Calculated properties

We ran TASK on Ba₂CaAl₂P₄ [C2/m] and found that its computed band gap is 1.30 eV.

We ran r2SCAN+D3(BJ) on the (101) surface of Mg₂Zr₂Zn [I4/mmm] (slab thickness = 9.3 Å) and found that its density of states within about 0.2 eV of the Fermi level is 0.893 states/eV per atom.

When a neutral cesium vacancy defect in CsK₂Cu₃Sb₂ [R3̄m] (cell size N_atoms = 32) is calculated with r²SCAN, the mean outward shift of the defect site's first shell of neighbours is 0.026 Å and the largest shift of a host atom is 0.348 Å.

When a neutral N interstitial in Pt5CuP [P4/mmm] (28-atom cell) is calculated with r2SCAN+SOC, the density of states within about 0.4 eV of the Fermi level is 0.566 states/eV per atom.

When a neutral antimony vacancy defect in Pd₃Sb₂S₂ [I2₁3] (pure-element reservoirs, 28-atom supercell) is calculated with r²SCAN, the formation energy is 0.48 eV.

We ran r2SCAN+rVV10 on a 2D form of Sn₄PtS₃Se₇ [Cm] (N = 2 layers) and found that its mean distance to the nearest neighbour is 2.577 Å, its height between the outermost atoms is 9.339 Å and its mean spacing of the layers is 6.080 Å.

We ran GGA-PBEsol on a neutral magnesium vacancy defect (site 2 of 5) in Mg₁₂AuIn₃ [P4/mmm] (pure-element reservoirs, 32-atom supercell) and found that its formation energy is 0.79 eV.

We ran HSE on the (100) surface of IrCo7Ni2 [C2/m] (12.5 Å film) and found that its work function is 4.44 eV.